DFT results

Task: estimate the optB86b-vdW result for IrF4 (#43).
Answer: volume per atom 13 A^3/atom

Q: What does time-dependent r2SCAN give for Li4O3H3Cl (#11)?
A: The position of the main maximum of −Im(1/ε) in TD-DFT is 20.5 eV.

Q: What does r2SCAN+rVV10 give for H2OF3 (#3)?
A: The net magnetization is 0.0 Bohr magnetons per atom.

Task: estimate the r²SCAN result for YNi4B4 (P42/nmc).
Answer: density ρ 6.91 g/cm^3, ΔE vs. competing phases 51 meV atom⁻¹, cohesive energy 5.73 eV per atom and density of states at the Fermi energy 0.60 per eV per atom